Crystal & Space group & Functional & Lattice thermal conductivity in its best direction at 300 K by the Boltzmann equation in r2SCAN [W/(m K)] \\
\hline
CuMg$_2$AlSe$_4$ & I$\bar{4}$2m & r²SCAN+rVV10 & 5.98 \\